Within optB88-vdW//rev-vdW-DF2, H loss from CH$_3$CH$_2$CH* to give CH$_3$CH$_2$C* and H* on the Si-terminated (210) facet of TiSi (axis convention b < c < a) (remark: not checked against measurements) is found to have a reaction energy with each species adsorbed separately of 0.40 eV.

Within a collision-limit estimate on r²SCAN-D4//PBE0-D3(BJ), the gas-phase reaction SiCl3(OH) → SiCl3 + OH (remark: not checked against measurements) is found to have an upper limit of log10 k∞ (k∞ in s⁻¹) at 200 °C of -38.8, an upper limit of log10 k∞ (k∞ in s⁻¹) at 300 °C of -29.0 and an upper limit of log10 k∞ (k∞ in s⁻¹) at 400 °C of -22.0.

Within harmonic transition-state theory on rev-vdW-DF2, the reaction Ru(EtCp)2* + H* → Ru(EtCp)* + EtCpH* on Al-terminated RuAl(100) (EtCpH: 1-ethylcyclopentadiene) (remark: this method missed its lab check on barriers; only an estimate, as no saddle converged) is found to have a log10(k$_f$/s⁻¹) at 200 °C, per site at unit coverages of -10.3, a log10(k$_f$/s⁻¹) at 300 °C, per site at unit coverages of -6.3, a log10(k$_f$/s⁻¹) at 400 °C, per site at unit coverages of -3.5 and a log₁₀(k_−1/s⁻¹), reverse step, per site with θ = 1 for each reacting adsorbate, T = 300 °C of -21.2.

Within RPBE, a single Ni adatom on the Cu(100) surface (adsorption only, no surface reaction) (remark: the same calculation in r2SCAN+rVV10 missed its lab check) is found to have a single-atom adsorption strength relative to the gas-phase atom (higher = more strongly bound) of 2.96 eV.

Within r2SCAN, O-site vacancy in amorphous quaternary In–Ga–Zn–O, In:Ga:Zn = 1:2:1 (number of atoms: 171, sample index: 1) (remark: a learned potential made the glass; not checked against measurements) is found to have a mean relative energy of all O-site configurations, each locally relaxed only, vs. the lowest-energy structure found, charge +2 of 1.71 eV and a σ$_E$ over all O sites (q = +2, each only locally relaxed) of 0.82 eV.

the gas-phase reaction Ir(MeCp)(chd) → Ir(cyclo[CH2CHCHCHCHCH])(MeCp) + H (chd: 1,3-cyclohexadiene) was studied in a collision-limit estimate on CCSD(T)//PBE0-D3(BJ) with Lindemann falloff (remark: not checked against measurements), where its log10 of the upper-bound rate coefficient in s⁻¹ (300 °C, 100 Pa N$_2$ buffer gas) equals -17.2.

interstitial O in amorphous InGaZnO4 of low density (5.24 g/cm³) (at a site where it rests at charge 0 as a peroxide ion, with O bonded to Zn at 2.11 Å, In at 2.21 Å, and O bonded to Ga at 1.90 Å, In at 2.25 Å) was studied in DD-PBE0 (remark: a learned potential made the glass; not checked against measurements, and a related check on crystals missed; a single hole may be bound too weakly; one site in one model), where its effective electron correlation energy (U) equals -0.39 eV.

Within ωB97M-V//ωB97X-D3(BJ), the I-loss channel forming BH⁻ in DEA to gaseous BHI (remark: not checked against measurements) is found to have a reaction threshold energy from thermochemistry at 0 K of 2.53 eV.

Within r²SCAN with HSE06 band edges, an In dopant on a Be site (InBe) in wurtzite BeO (each chemical potential set to the energy per atom of the pure element) (remark: not converged with the cell's size; not checked against measurements) is found to have a formation energy with the Fermi level at midgap of 7.18 eV and a q minimizing the formation energy E$_f$(q) at E$_F$ = E$_g$/2 above the VBM of 1 e.

Within RPBE//r²SCAN+rVV10, the reaction O-MoCl4* + NH3 → O-MoCl3(NH2)* + HCl (co-reactant's ligand exchange; following O-H* + MoCl5 → O-MoCl4* + HCl; the grafted Mo is bonded to one O of the surface) on OH-terminated α-cristobalite SiO$_2$(101), 4.9 single SiOH/nm² (cell cross-section 1.63 nm² parallel to the surface) (remark: not checked against measurements) is found to have an adsorption energy before reaction, E(adsorbed) − E(separated) of -0.74 eV, an energy of reaction between isolated reactants and isolated products of 0.40 eV, a reaction energy from separated reactants to separated products, best site found of 0.08 eV, an energy of the adsorbed products relative to the separated reactants, before desorption of 0.28 eV and an E$_{des}$ (product) of 0.12 eV.

Within ωB97M-V//ωB97X-D3(BJ), gaseous TiCl4(PH3) (name: tetrachloro(phosphine)titanium) is found to have a Cl 3p character of the vertically ionized orbital of 55 %, a P 3p character of the vertically ionized orbital of 31 %, a P 3s character of the vertically ionized orbital of 8 %, a H 1s character of the vertically ionized orbital of 4 % and a √⟨r²⟩ of the orbital emptied upon vertical ionization of 2.4 Å.

zinc blende Al0.75Sc0.25N with Be on 12.5% of the cation sites and compensating vacancies on 4.17% of the N sites (stress-free, one quasi-random Al30Sc12Be6N46 cell) was studied in r²SCAN+rVV10, where its volume per cation equals 22.20 Å^3.

the bcc Mo(110) / 7.1 O atoms per nm² / bcc W(110) junction (stack given from the bottom up, maximum strain 0.3%, parallel close-packed rows) was studied in PBEsol + Landauer transport (remark: the same calculation in r2SCAN missed its lab check on sharp joins of pure metals; an idealized interface), where its specific resistance equals 1.08 fΩ m², its electron reflection coefficient R (mean), bottom Mo side incidence equals 59.2 %, its mean electron reflectivity seen from the upper W equals 45.3 % and its specific Landauer conductance (per unit area) equals 0.4855 ×10¹⁵ S/m².

the gas-phase reaction ZrMe4 + NH3 → ZrMe3(NH2) + CH4 was studied in r²SCAN-D4//PBE0-D3(BJ) (remark: not checked against measurements; the barrier from the reactants' complex may be much higher), where its enthalpy of activation at 298 K (one step, relative to separated reactants) equals 19.6 kJ mol⁻¹.

Within r²SCAN+rVV10//rev-vdW-DF2, TaNI* → TaI* + N* on ε-TaN(10$\bar{1}$1) (N-terminated) (remark: the same calculation in rev-vdW-DF2 missed its lab check; the saddle has no imaginary mode on a rigid slab) is found to have a transition-state energy relative to the adsorbed reactant of 1.54 eV.

F atom loss from gaseous FeOF$_2$ to form FeOF was studied in r²SCAN-D4//ωB97X-D3(BJ) (remark: not checked against measurements; the double hybrid and the other functionals disagree; a ground state's spin is unsure), where its bond strength (BDE, 0 K) equals 4.05 eV.